First-principles data

| Formula | System | Functional | Remark | Segregation energy at the most stable site, relative to the most stable site in bulk W (negative = bound) [eV] |
|---|---|---|---|---|
| N at the Σ3 (112)[1-10] twin (coherent, symmetric tilt) in bcc W | solute concentration per unit boundary area: 1.36 nm⁻² | r2SCAN | this method missed its lab check | -1.84 |